Calculated properties

We ran PBEsol on rock-salt ScSb (Fm-3m) (at 6 GPa) and found that its DOS within ~0.2 eV of E_F is 0.182 states/eV per atom, its mean carrier speed at the Fermi energy is 7.338 10⁵ m/s, its free-carrier plasma energy averaged over all directions is 3.340 eV and its direction-averaged resistivity scaling figure of merit (ρ_0λ) is 32.70 10⁻¹⁶ Ω m². As measured, unstrained Ir (Fm-3m) has a resistivity of 5.29 μΩ cm (electrical conductivity) and an electron–phonon coupling constant of 0.34 (by McMillan's formula). As measured, unstrained Ir (fcc, Fm-3m) has a resistivity of 4.7 μΩ cm (298 K). When fcc Ir (Fm-3m) (+1.5% biaxial strain in the (001) plane) is calculated with PBEsol, the ρ_ab (phonon-limited, 300 K) is 4.805 uOhm cm, the ρ_c (phonon-limited, 300 K) is 4.993 uOhm cm, the e-ph coupling constant is 0.428 and the conduction-electron mean free path at 300 K is 8.215 nm. When Ta2NbCN2 (P-6m2) is calculated with r²SCAN, the ρ_ab (phonon-limited, 300 K) is 17.15 uOhm cm, the ρ_c (phonon-limited, 300 K) is 97.74 uOhm cm and the conduction-electron mean free path at 300 K is 6.677 nm. Experiment gives PbSe (Fm-3m) a zone-centre TO phonon of 44 cm⁻¹ (NaCl type, 77 K). When rock-salt lead selenide is calculated with PET-OMAD-S (machine-learned potential) (remark: without LO-TO splitting), the highest phonon wavenumber at q = 0 (without LO–TO splitting) is 50 cm⁻¹. Experiment gives SrSe (Fm-3m) a smallest direct gap of 4.47 eV (NaCl type, single crystal, 2 K, direct gap at X point). When rock-salt strontium selenide is calculated with PBE, the computed minimum direct band gap is 2.730 eV. When Y3PbC (Pm-3m) is calculated with PET-OMAD-S (machine-learned potential), the bulk modulus B_0 is 79 GPa. Measurements on AlAs (F-43m) find a shear modulus of 44 GPa, a Young's modulus of 116 GPa, a C11 of 119.3 GPa (zinc blende, 300 K) and a C12 of 57 GPa (zincblende, 298 K). We ran PBEsol on AlAs (aluminum arsenide) and found that its directionally averaged hole effective mass (harmonic mean) is 0.229 m_0, its Hill-averaged shear modulus G_H is 39.59 GPa, its E_VRH is 100.4 GPa, its elastic constant C11 is 108.1 GPa and its elastic constant C12 is 54.41 GPa. When VAl3 (I4/mmm) (on the lattice of AgAl3) is calculated with AM05, the mean carrier speed at the Fermi energy is 1.994 10⁵ m/s.